With r²SCAN, we obtain for Pb4HgSe3Te2 in #160 a hole mass (harmonic mean over directions) of 0.467 m_e. With r²SCAN, we obtain for Pb4SSeTe2 in #166 (remark: doubtful) a hole mass (harmonic mean over directions) of 0.135 m_e.